Calculated properties

Within r²SCAN, monoclinic Mg2Pd2Sc in C2/m, No. 12 (remark: metallic, and in good metals electrons carry most of the heat) is found to have a κe at room temperature (Wiedemann–Franz, PBEsol) of 42 W/m·K, a ratio of bulk modulus to shear modulus of 2.86, a longitudinal acoustic velocity of 4.75 km s⁻¹, a transverse sound velocity of 2.32 km s⁻¹, an average speed of sound of 2.61 km s⁻¹, a Debye temperature TD of 299 K and a glass limit of κ_lat of 0.77 W/m·K. Sc4As3Se in Cmmm was studied in r²SCAN (remark: metallic, and in good metals electrons carry most of the heat), where its κe (Wiedemann–Franz, 300 K) equals 44 W/m·K, its ratio of bulk modulus to shear modulus equals 1.45, its longitudinal acoustic velocity equals 5.98 km s⁻¹, its transverse sound velocity equals 3.58 km s⁻¹, its average speed of sound equals 3.97 km s⁻¹, its Debye temperature TD equals 432 K and its glass limit of κ_lat equals 0.98 W/m·K. Within r²SCAN, Ti5Ru4Zn in P4/mmm (remark: metallic, and in good metals electrons carry most of the heat) is found to have a κe (Wiedemann–Franz, 300 K) of 45 W/m·K, a ratio of bulk modulus to shear modulus of 1.91, a longitudinal acoustic velocity of 6.50 km s⁻¹, a transverse sound velocity of 3.61 km s⁻¹, an average speed of sound of 4.02 km s⁻¹, a Debye temperature TD of 490 K and a glass limit of κ_lat of 1.3 W/m·K. Within r²SCAN, tetragonal Ag2SiSnSr in I4mm, No. 107 (remark: metallic, and in good metals electrons carry most of the heat) is found to have a κe at room temperature (Wiedemann–Franz, PBEsol) of 60 W/m·K, a ratio of bulk modulus to shear modulus of 2.02, a longitudinal acoustic velocity of 4.10 km s⁻¹, a transverse sound velocity of 2.24 km s⁻¹, an average speed of sound of 2.50 km s⁻¹, a Debye temperature TD of 263 K and a glass limit of κ_lat of 0.59 W/m·K. MnFe2 in C2/m was studied in r²SCAN (remark: metallic, and in good metals electrons carry most of the heat), where its κe at room temperature (Wiedemann–Franz, PBEsol) equals 8.6 W/m·K, its ratio of bulk modulus to shear modulus equals 2.18, its longitudinal acoustic velocity equals 4.90 km s⁻¹, its transverse sound velocity equals 2.61 km s⁻¹, its average speed of sound equals 2.92 km s⁻¹, its Debye temperature TD equals 376 K and its glass limit of κ_lat equals 1.1 W/m·K. Within r²SCAN, rhombohedral BaCuRhZn in R3m, No. 160 (remark: metallic, and in good metals electrons carry most of the heat) is found to have a κe (Wiedemann–Franz, 300 K) of 35 W/m·K, a ratio of bulk modulus to shear modulus of 2.65, a longitudinal acoustic velocity of 3.67 km s⁻¹, a transverse sound velocity of 1.84 km s⁻¹, an average speed of sound of 2.06 km s⁻¹, a Debye temperature TD of 217 K and a glass limit of κ_lat of 0.51 W/m·K. orthorhombic P2SSc3 in Immm, No. 71 was studied in r²SCAN (remark: metallic, and in good metals electrons carry most of the heat), where its κe (Wiedemann–Franz, 300 K) equals 53 W/m·K, its ratio of bulk modulus to shear modulus equals 1.39, its longitudinal acoustic velocity equals 7.68 km s⁻¹, its transverse sound velocity equals 4.65 km s⁻¹, its average speed of sound equals 5.14 km s⁻¹, its Debye temperature TD equals 580 K and its glass limit of κ_lat equals 1.4 W/m·K. hexagonal Ga2PTi6 in P-62m, No. 189 was studied in r²SCAN (remark: metallic, and in good metals electrons carry most of the heat), where its κe (Wiedemann–Franz, 300 K) equals 18 W/m·K, its ratio of bulk modulus to shear modulus equals 1.68, its longitudinal acoustic velocity equals 6.85 km s⁻¹, its transverse sound velocity equals 3.94 km s⁻¹, its average speed of sound equals 4.38 km s⁻¹, its Debye temperature TD equals 519 K and its glass limit of κ_lat equals 1.3 W/m·K. Within r²SCAN, orthorhombic EuIrSn2 in Cmcm, No. 63 (remark: metallic, and in good metals electrons carry most of the heat) is found to have a κe at room temperature (Wiedemann–Franz, PBEsol) of 22 W/m·K, a ratio of bulk modulus to shear modulus of 1.87, a longitudinal acoustic velocity of 3.59 km s⁻¹, a transverse sound velocity of 2.00 km s⁻¹, an average speed of sound of 2.23 km s⁻¹, a Debye temperature TD of 233 K and a glass limit of κ_lat of 0.52 W/m·K. cubic Co2SiV in Fm-3m, No. 225 was studied in r²SCAN (remark: metallic, and in good metals electrons carry most of the heat), where its κe at room temperature (Wiedemann–Franz, PBEsol) equals 11 W/m·K, its ratio of bulk modulus to shear modulus equals 2.20, its longitudinal acoustic velocity equals 7.29 km s⁻¹, its transverse sound velocity equals 3.88 km s⁻¹, its average speed of sound equals 4.33 km s⁻¹, its Debye temperature TD equals 578 K and its glass limit of κ_lat equals 1.7 W/m·K. Within r²SCAN, rhombohedral Ga3VZn3 in R-3m, No. 166 (remark: metallic, and in good metals electrons carry most of the heat) is found to have a κe (Wiedemann–Franz, 300 K) of 48 W/m·K, a ratio of bulk modulus to shear modulus of 1.65, a longitudinal acoustic velocity of 5.23 km s⁻¹, a transverse sound velocity of 3.03 km s⁻¹, an average speed of sound of 3.37 km s⁻¹, a Debye temperature TD of 402 K and a glass limit of κ_lat of 1.0 W/m·K. orthorhombic Cu2SnY2 in Cmmm, No. 65 was studied in r²SCAN (remark: metallic, and in good metals electrons carry most of the heat), where its κe at room temperature (Wiedemann–Franz, PBEsol) equals 19 W/m·K, its ratio of bulk modulus to shear modulus equals 2.33, its longitudinal acoustic velocity equals 4.32 km s⁻¹, its transverse sound velocity equals 2.26 km s⁻¹, its average speed of sound equals 2.53 km s⁻¹, its Debye temperature TD equals 272 K and its glass limit of κ_lat equals 0.64 W/m·K. Within r²SCAN, orthorhombic Ir5Mn in Cmmm, No. 65 (remark: metallic, and in good metals electrons carry most of the heat) is found to have a κe at room temperature (Wiedemann–Franz, PBEsol) of 67 W/m·K, a ratio of bulk modulus to shear modulus of 1.58, a longitudinal acoustic velocity of 5.31 km s⁻¹, a transverse sound velocity of 3.11 km s⁻¹, an average speed of sound of 3.45 km s⁻¹, a Debye temperature TD of 426 K and a glass limit of κ_lat of 1.1 W/m·K. Within r²SCAN, HfTiN2 in R-3m (remark: metallic, and in good metals electrons carry most of the heat) is found to have a κe (Wiedemann–Franz, 300 K) of 33 W/m·K, a ratio of bulk modulus to shear modulus of 1.54, a longitudinal acoustic velocity of 7.17 km s⁻¹, a transverse sound velocity of 4.23 km s⁻¹, an average speed of sound of 4.69 km s⁻¹, a Debye temperature TD of 635 K and a glass limit of κ_lat of 1.8 W/m·K. Within r²SCAN, tetragonal MoSnTi2 in P4/mmm, No. 123 (remark: metallic, and in good metals electrons carry most of the heat) is found to have a κe (Wiedemann–Franz, 300 K) of 22 W/m·K, a ratio of bulk modulus to shear modulus of 2.37, a longitudinal acoustic velocity of 5.58 km s⁻¹, a transverse sound velocity of 2.90 km s⁻¹, an average speed of sound of 3.25 km s⁻¹, a Debye temperature TD of 374 K and a glass limit of κ_lat of 0.95 W/m·K. Within r²SCAN, CrB-type NdPt (remark: metallic, and in good metals electrons carry most of the heat) is found to have a κe (Wiedemann–Franz, 300 K) of 50 W/m·K, a ratio of bulk modulus to shear modulus of 3.13, a longitudinal acoustic velocity of 3.49 km s⁻¹, a transverse sound velocity of 1.65 km s⁻¹, an average speed of sound of 1.86 km s⁻¹, a Debye temperature TD of 192 K and a glass limit of κ_lat of 0.45 W/m·K. Within r²SCAN, monoclinic La2P4ScZr in P2/m, No. 10 (remark: metallic, and in good metals electrons carry most of the heat) is found to have a κe (Wiedemann–Franz, 300 K) of 36 W/m·K, a ratio of bulk modulus to shear modulus of 1.60, a longitudinal acoustic velocity of 6.00 km s⁻¹, a transverse sound velocity of 3.50 km s⁻¹, an average speed of sound of 3.88 km s⁻¹, a Debye temperature TD of 408 K and a glass limit of κ_lat of 0.90 W/m·K. TiCuGeSi in P4/nmm was studied in r²SCAN (remark: metallic, and in good metals electrons carry most of the heat), where its κe (Wiedemann–Franz, 300 K) equals 29 W/m·K, its ratio of bulk modulus to shear modulus equals 1.53, its longitudinal acoustic velocity equals 6.33 km s⁻¹, its transverse sound velocity equals 3.74 km s⁻¹, its average speed of sound equals 4.14 km s⁻¹, its Debye temperature TD equals 508 K and its glass limit of κ_lat equals 1.3 W/m·K. tetragonal Ga2Ta3 in P4/mbm, No. 127 was studied in r²SCAN (remark: metallic, and in good metals electrons carry most of the heat), where its κe (Wiedemann–Franz, 300 K) equals 42 W/m·K, its ratio of bulk modulus to shear modulus equals 1.68, its longitudinal acoustic velocity equals 5.11 km s⁻¹, its transverse sound velocity equals 2.95 km s⁻¹, its average speed of sound equals 3.27 km s⁻¹, its Debye temperature TD equals 383 K and its glass limit of κ_lat equals 0.95 W/m·K. tetragonal Ga5HfSc2 in I4mm, No. 107 was studied in r²SCAN (remark: metallic, and in good metals electrons carry most of the heat), where its κe (Wiedemann–Franz, 300 K) equals 17 W/m·K, its ratio of bulk modulus to shear modulus equals 2.56, its longitudinal acoustic velocity equals 4.51 km s⁻¹, its transverse sound velocity equals 2.29 km s⁻¹, its average speed of sound equals 2.56 km s⁻¹, its Debye temperature TD equals 292 K and its glass limit of κ_lat equals 0.74 W/m·K. Within r²SCAN, tetragonal B2Mg2Rh5Ti in P4/mbm, No. 127 (remark: metallic, and in good metals electrons carry most of the heat) is found to have a κe (Wiedemann–Franz, 300 K) of 50 W/m·K, a ratio of bulk modulus to shear modulus of 2.11, a longitudinal acoustic velocity of 6.36 km s⁻¹, a transverse sound velocity of 3.43 km s⁻¹, an average speed of sound of 3.83 km s⁻¹, a Debye temperature TD of 485 K and a glass limit of κ_lat of 1.3 W/m·K. Sr4PdCu3 in Pmm2 was studied in r²SCAN (remark: metallic, and in good metals electrons carry most of the heat), where its κe (Wiedemann–Franz, 300 K) equals 43 W/m·K, its ratio of bulk modulus to shear modulus equals 1.79, its longitudinal acoustic velocity equals 3.38 km s⁻¹, its transverse sound velocity equals 1.91 km s⁻¹, its average speed of sound equals 2.13 km s⁻¹, its Debye temperature TD equals 208 K and its glass limit of κ_lat equals 0.43 W/m·K. Within r²SCAN, tetragonal NiRu2Y3 in P4/mmm, No. 123 (remark: metallic, and in good metals electrons carry most of the heat) is found to have a κe (Wiedemann–Franz, 300 K) of 100 W/m·K, a ratio of bulk modulus to shear modulus of 2.21, a longitudinal acoustic velocity of 4.79 km s⁻¹, a transverse sound velocity of 2.55 km s⁻¹, an average speed of sound of 2.85 km s⁻¹, a Debye temperature TD of 315 K and a glass limit of κ_lat of 0.76 W/m·K. orthorhombic AuCuNiZn in Pmmm, No. 47 was studied in r²SCAN (remark: metallic, and in good metals electrons carry most of the heat), where its κe (Wiedemann–Franz, 300 K) equals 140 W/m·K, its ratio of bulk modulus to shear modulus equals 2.62, its longitudinal acoustic velocity equals 4.53 km s⁻¹, its transverse sound velocity equals 2.28 km s⁻¹, its average speed of sound equals 2.56 km s⁻¹, its Debye temperature TD equals 323 K and its glass limit of κ_lat equals 0.91 W/m·K.